alpha-cristobalite SiO$_{2}$ (101) surface, single silanol coverage 4.9 /nm², reaction O-Y(MeCp)2* + O3 → O-Y(MeCp)(MeCpO3)* (oxidant's insertion; following O-H* + Y(MeCp)3 → O-Y(MeCp)2* + MeCpH; the grafted Y is bonded to one O and one OH of the surface), 1.63 nm² cell
functional: transition-state theory on RPBE//r²SCAN+rVV10
remark: not checked against measurements; an electron probably moves on adsorption; its electronic state is in doubt; one determinant describes ozone poorly; the surface has already gained unpaired spins
base-10 logarithm of the rate constant (s⁻¹) at 100 °C, with the adsorbed state as the initial state: 5.4
base-10 logarithm of the rate constant (s⁻¹) at 200 °C, with the adsorbed state as the initial state: 6.6
base-10 logarithm of the rate constant (s⁻¹) at 300 °C, with the adsorbed state as the initial state: 7.5
base-10 logarithm of the rate constant (s⁻¹) at 400 °C, with the adsorbed state as the initial state: 8.0

amorphous Si3N4 with 4.3 NH2 and 4.3 NH per nm², etch step (*N)2(*NH)SiF + HF(g) → (*N)(*NH)SiF2 + *NH (HF breaking the Si-N back bond (to *N)), at the Si that starts bonded to F at 1.61, N at 1.70, N at 1.78 and N at 1.82 Å, whose 1.78 Å bond breaks, 1.16 nm² cell
functional: transition-state theory on HSE06-D3(BJ)//r²SCAN+rVV10
remark: r2SCAN+rVV10 missed its lab check on barriers; a higher saddle may lie on the way; a proton is already shared or passed in the adsorbed state; its edge-sharing tetrahedra may be unusually reactive; one patch of a glass that a learned potential made; one site of one small amorphous model; the surface is metastable, as it has a lower form
log10 of the forward rate constant (s⁻¹) at 25 °C, starting from the adsorbed reactant: -12.8
log10 of the forward rate constant (s⁻¹) at 250 °C, starting from the adsorbed reactant: -1.8
log10 of the forward rate constant (s⁻¹) at 600 °C, starting from the adsorbed reactant: 4.1

dimerized Ge(100)-(2×1), θ(H) = 1 ML, one H on every dimer atom, reaction Ge-H* + SiH2Cl2 → Ge-SiH2Cl* + HCl (ligand exchange on a hydrogen-ended surface), 1.28 nm² cell
functional: transition-state theory on ωB97M-V//r²SCAN+rVV10 with a CCSD(T) cluster correction
remark: not checked against measurements
base-10 logarithm of the rate constant (s⁻¹) at 300 °C, with the adsorbed state as the initial state: -3.9
base-10 logarithm of the rate constant (s⁻¹) at 400 °C, with the adsorbed state as the initial state: -1.4